DFT results

Compound & Space group & Theory & Remark & Result \\
\hline
BaCo2F6 & P-31m & HSE12 & doubtful: the run may have ended in a false, metastable or unconverged electronic or spin state & median energy of optical transitions 15.04 eV \\
NbMo2PtTe8 & P2/m & optB88-vdW & - & heat of formation -0.10 eV per atom \\